Calculated properties

r2SCAN+rVV10//rev-vdW-DF2 gives the cleavage of CH$_{3}$ from Si(CH$_{3}$)$_{2}$(OC(CH$_{3}$)(CHC(CH$_{3}$)(O))) to form Si(CH$_{3}$)(OC(CH$_{3}$)(CHC(CH$_{3}$)(O))) on Cu(111) (reactant and both products adsorbed) (remark: not checked against measurements) a reaction energy E$_{rxn}$, non-interacting separate adsorbates of 0.75 eV.

r2SCAN with a full core hole predicts that an O atom (neighbours In at 2.06 Å (which has 4 O), In at 2.13 Å (6 O), In at 2.13 Å (6 O), In at 2.46 Å (6 O)) in amorphous In-Zn oxide (In:Zn = 5:1) (defect-free, quenched sample 5, 1 eV broadening, energy scale calibrated to ZnO's measured peak) (remark: not checked against measurements; a learned potential made the glass) has an O K-edge XANES peak height (absolute cross section, peak 1 of 2) of 0.87 Mb and an O K-edge absorption cross section at the 2nd of 2 peaks of 0.85 Mb.

HISS gives substitutional zinc (Zn_Al) near the interface in an amorphous Al$_{2}$O$_{3}$-on-InGa$_{3}$Zn$_{2}$O$_{8}$ stack, both layers amorphous (0.2 Å from interface 2 in a-Al$_{2}$O$_{3}$, coordinated by 4 O) (remark: one site in one model; a metastable level in HSE06; involves a charge at which the stack's own anions bond to each other; the same calculation in HSE06 missed its lab check) an E(+1/0) − E$_{V}$, with E$_{V}$ of amorphous InGa$_{3}$Zn$_{2}$O$_{8}$ of 2.16 eV.

r2SCAN+rVV10//rev-vdW-DF2 gives the reaction HCl* → Cl* + H* on Al-terminated Al$_{3}$Ti(110) precovered with 11.4 Cl per nm² (A = 1.4 nm²) (remark: the same calculation in rev-vdW-DF2 missed its lab check on clean surfaces' barriers; the layer has a lower arrangement that the search missed; the surface itself rearranges; counts from the reactant's rearranged layer; the top may be too high, as its layer is in a higher form than the reactant's; may include a further rebuilding of the surface) a transition-state energy referenced to the vapour-phase reactant of 0.32 eV and a change in apparent activation energy relative to the clean surface, both measured from the gas phase of 0.37 eV.

RPBE//rev-vdW-DF2 predicts that the reaction AlH3(N(CH3)3)* → AlH2(N(CH3)3)* + H* on Al-terminated Al3Ta(110) precovered with 3.6 N(CH3)2 per nm² (A = 1.4 nm²) (remark: the layer rearranges into a higher form than its reference, and a lower one may exist; any barrier to entering the layer is left out; only an estimate, as no saddle converged) has a transition-state energy referenced to the vapour-phase reactant of 0.89 eV.

r2SCAN gives the (As$_{Si}$–Cl$_{C}$) defect complex in 4H-silicon carbide (hexagonal (h) Si site and quasicubic (k) C site, spin moment 0 μB (q = +2) and 1 μB (q = +1), metastable at q = +1) (remark: other motions may carry the capture; the carrier moves to other atoms on the way, and a lower barrier may exist; such barriers missed their lab check, and real ones can be far lower) an activation barrier for capture of an electron at charge +2, Marcus model of 0.01 eV.

PBEsol ΔSCF on r2SCAN+rVV10 geometries predicts that a Ta atom (bonded to 5 N, and to O of the surface) of intact adsorbed Ta(NMe2)5 on clean ($\bar{1}$11) face of HfO$_{2}$ in the monoclinic phase (adsorbed at an areal density of 0.76/nm²) (remark: not checked against measurements; partly dissociated, with a bond stretched by over 18%; less sure for a transition metal in a compound) has a Ta 4f7/2 core-level binding-energy shift relative to Ta with 5 N neighbours in gaseous PDMAT of 0.96 eV.

r2SCAN+rVV10 predicts that the band of the antisymmetric Ga-N stretch of NH bonded to three Ga (mixed with the skeletal bend at NH bonded to three Ga; one mode per cell) at the reacting site before the step H* + H* → H2(g) (at two bonded surface atoms (Ga-H and N-H)) on otherwise clean GaN(10-10) (simulation cell of 1.3 nm²) (remark: less sure, as it couples to atoms that were held) has a proportion of the band due to the named motion of 78 %.

rev-vdW-DF2 predicts that subsurface O_i at the N-terminated ε-TaN(10$\bar{1}$1) surface (O in its lowest-energy position at depths up to 2.15 Å, 1.2 atoms nm⁻²) (remark: metastable, as a structure with a displaced host atom lies lower) has a largest atomic displacement in the host lattice of 0.25 Å and a strain energy in the host matrix of 0.84 eV.

PBE0-D3(BJ)//ωB97X-D3(BJ) gives the gas-phase oxidative addition MoCp2 + N2H4 → Mo(NH2)2Cp2 (remark: the same calculation in ωB97M-V missed its lab check on transition metals' reaction enthalpies) an enthalpy of reaction at 298 K of -153.1 kJ/mol.

CCSD(T)//ωB97X-D3(BJ) predicts that Mo(C$_{4}$H$_{6}$)(CO)$_{2}$ → Mo(C$_{4}$H$_{6}$)(CO) + CO (gas phase) (ligand: butadiene) (remark: not checked against measurements) has an energy required to break the bond at T = 0 K of 1.83 eV.

RPBE on r2SCAN geometries gives amorphous WSi$_{2}$ with one added Zn atom (geometry-optimized from the largest cavities, site average) (remark: the same calculation in r2SCAN missed its lab check; a learned potential made the glass; some hops end in hardly any well; the glass settled further at some sites; other atoms move most in some hops; single hops understate the barrier to diffusion) a migration barrier of the lowest-energy single hop, relative to its starting site of 0.92 eV and an insertion energy at the transition state of the easiest hop, with respect to bulk Zn of 1.20 eV.

harmonic transition-state theory on optB88-vdW//rev-vdW-DF2 predicts that the reaction Rh(acac)(cod)* + O* → Rh(cod)* + CH3C(O)2CHC(CH3)O* on Rh(100) (acac: acetylacetonate, cod: 1,5-cyclooctadiene) (remark: the same calculation in rev-vdW-DF2 missed its lab check on barriers; only an estimate, as no saddle converged) has a log₁₀(k$_{1}$/s⁻¹), forward step, per site with θ = 1 for each adsorbed reactant, T = 200 °C of 4.8, a log₁₀(k$_{1}$/s⁻¹), forward step, per site with θ = 1 for each adsorbed reactant, T = 300 °C of 6.1, a log₁₀(k$_{1}$/s⁻¹), forward step, per site with θ = 1 for each adsorbed reactant, T = 400 °C of 7.0 and a log10 of the reverse rate coefficient in s⁻¹ per surface site at 300 °C, for unit coverages of the reacting species of 8.8.

r2SCAN+rVV10 predicts that the reaction O-GaEt2* + O3 → O-GaEt(CH2CH2-OOOH)* (oxidant's insertion; following O-H* + GaEt3 → O-GaEt2* + C2H6; the grafted Ga is bonded to one O and one OH of the surface) on hydroxylated β-Ga$_{2}$O$_{3}$(010) with a terminal-OH coverage of 5.8 per nm² and a bridging-OH coverage of 5.8 per nm² (surface supercell of 1.37 nm²) has a difference in zero-point energy between the transition state and the separated reactants of -0.10 eV and a difference in zero-point energy between the product and the separated reactants (product minus reactants) of 0.14 eV.

HSE06 ΔSCF gives a C atom (bonded to 1 P at 1.81 Å and 3 Si at 1.89 to 2.03 Å; bonded to the added P; 1.3 Å into the 4H-SiC from the interface at the Si face (0001) of 4H-SiC) at a Si dangling bond (backed by three C) with P in place of the Si (charge +1; spin moment 1 μB; 0.8 Å into the 4H-SiC from the interface at the Si face (0001) of 4H-SiC) in a stack of model 3 of SiO$_{2}$ on polar 4H-SiC surfaces (remark: atoms' shifts narrowly missed their lab check; one small model of the interface; the mean of any spin-split line) a ΔBE (C 1s, same atom, with defect minus without) of 1.34 eV.

ωB97X-D3(BJ) gives the gas-phase protolysis Sb(N(CH$_{3}$)$_{2}$)3 + HI → Sb(N(CH$_{3}$)$_{2}$)2I + HN(CH$_{3}$)$_{2}$ a molar reaction entropy Δ$_{r}$S at T = 298 K and p = 1 bar of 31.3 J/(mol K) and a ZPE contribution to the enthalpy of reaction of 16.5 kJ/mol.